crystal  symmetry  case  measured  theory  result
Nb3Pd2Te  I4/mmm  -  -  r2SCAN  density 8.49 g/cm³; cohesive energy 5.27 eV/atom; states at Fermi level 0.64 per eV per atom
Al2TaTi  I4/mmm  -  -  r2SCAN  density 7.24 g/cm³; cohesive energy 5.34 eV/atom; states at Fermi level 0.585 per eV per atom
K2Sc6Se6S3  P-31m  -  -  r2SCAN  density 3.71 g/cm³; energy above competing phases 29 meV/atom; cohesive energy 4.91 eV/atom; states at Fermi level 0.29 per eV per atom
Be4ZnSe5  Cmc21  -  -  r²SCAN+rVV10  density 4.57 g/cm³; energy above competing phases 16 meV/atom; cohesive energy 3.98 eV/atom
Mg2InO2(BO3)  Pbam  -  -  r²SCAN+rVV10  density 4.58 g/cm³; energy above competing phases 4 meV/atom; cohesive energy 5.62 eV/atom
SnMg25Se27  Imm2  -  -  r²SCAN+rVV10  density 4.31 g/cm³; energy above competing phases 24 meV/atom; cohesive energy 3.69 eV/atom
Ag15Ba16Sb15PH  Amm2  -  -  HSEsol  density 6.48 g/cm³; energy above competing phases 26 meV/atom
Ta2HfN3  P3112  -  -  r2SCAN  density 14.71 g/cm³; energy above competing phases 261 meV/atom; cohesive energy 7.39 eV/atom; states at Fermi level 0.33 per eV per atom
SnFe13Y6  I4/mcm  -  -  r2SCAN  density 6.23 g/cm³; energy above competing phases -21 meV/atom; cohesive energy 4.58 eV/atom; states at Fermi level 0.46 per eV per atom
Zn21NiIn2Te24  Pm  -  -  r2SCAN  density 5.65 g/cm³; energy above competing phases 31 meV/atom; cohesive energy 2.49 eV/atom
Ti2HfC2Sb2  R-3m  -  -  r2SCAN  density 7.34 g/cm³; energy above competing phases -8 meV/atom; cohesive energy 5.93 eV/atom; states at Fermi level 0.20 per eV per atom
ZrN  P63/mmc  no spin  ZrN (NaCl type, Fm-3m): density = 7.349 g/cm³ (X-ray density); ZrN (cubic, Fm-3m): cohesive energy = 7.51 eV per atom (atomization energy from thermochemical data at 298 K)  r2SCAN  density 7.23 g/cm³; cohesive energy 7.19 eV/atom; states at Fermi level 0.10 per eV per atom
IrSi23O47F  Amm2  -  -  r²SCAN0  density 4.78 g/cm³; energy above competing phases 173 meV/atom
Al2MgN2  R-3m  -  -  r2SCAN  density 3.14 g/cm³; energy above competing phases 208 meV/atom; cohesive energy 4.79 eV/atom
Zn7Hg7GdLiSe8S8  Cm  -  -  r²SCAN+rVV10  density 6.25 g/cm³; energy above competing phases 117 meV/atom
YNi7O12  Im-3  -  -  r2SCAN  density 6.29 g/cm³; cohesive energy 4.93 eV/atom; states at Fermi level 0.16 per eV per atom
Ir5Y  P6/mmm  -  -  r2SCAN  density 16.92 g/cm³; energy above competing phases 133 meV/atom; cohesive energy 6.90 eV/atom; states at Fermi level 1.15 per eV per atom
KHg4Ga5S12  P1  -  -  r2SCAN  density 5.01 g/cm³; energy above competing phases 13 meV/atom; cohesive energy 3.07 eV/atom
Ni2IrPt  R-3m  -  -  r2SCAN  density 16.12 g/cm³; energy above competing phases 40 meV/atom; cohesive energy 5.57 eV/atom; states at Fermi level 0.77 per eV per atom
Dy12Si12O41  C2/m  -  -  r2SCAN  density 5.73 g/cm³
BaGeO3  P21  -  BaGeO3 (hexagonal): density = 4.73 g/cm³  r2SCAN  density 4.85 g/cm³; energy above competing phases 20 meV/atom; cohesive energy 5.37 eV/atom
VO2F·H2O  Pc  -  -  r²SCAN+rVV10  density 3.11 g/cm³; cohesive energy 4.71 eV/atom
Zn15Li17N16  Cmm2  -  -  r2SCAN  density 4.77 g/cm³; energy above competing phases 23 meV/atom; cohesive energy 2.99 eV/atom; states at Fermi level 0.15 per eV per atom
ThSi  Cmcm  -  ThSi (Pnma): density = 8.962 g/cm³ (X-ray)  r²SCAN+rVV10  density 8.92 g/cm³; energy above competing phases 15 meV/atom; cohesive energy 6.30 eV/atom; states at Fermi level 0.58 per eV per atom
Nb2HfBa2Tl2O10  Cmcm  -  -  r2SCAN  density 7.68 g/cm³; energy above competing phases 2 meV/atom; cohesive energy 6.14 eV/atom
KCaSCl  Pnma  -  -  r2SCAN  density 2.12 g/cm³; cohesive energy 3.99 eV/atom
Mg3S2O12Se  Cmcm  -  -  r2SCAN  density 3.30 g/cm³; energy above competing phases 5 meV/atom; cohesive energy 4.58 eV/atom
W8Fe2Al  Cmmm  -  -  r2SCAN  density 16.04 g/cm³; energy above competing phases 71 meV/atom; cohesive energy 6.96 eV/atom; states at Fermi level 0.42 per eV per atom
TcMoW2TaO15  P-1  -  -  r2SCAN  density 5.82 g/cm³; energy above competing phases 23 meV/atom; cohesive energy 6.09 eV/atom
NiZrEr  Pnma  -  -  BEEF-vdW  density 8.38 g/cm³; states at Fermi level 0.91 per eV per atom
NH4Mo6S12·3NH3  Pm  -  -  r²SCAN+rVV10  density 3.43 g/cm³; energy above competing phases 6 meV/atom; cohesive energy 4.17 eV/atom; states at Fermi level 0.16 per eV per atom
chalcopyrite InLiTe2  I-42d  -  density = 4.87 g/cm³ (tetragonal)  r²SCAN+rVV10  density 4.79 g/cm³; energy above competing phases -31 meV/atom; cohesive energy 3.07 eV/atom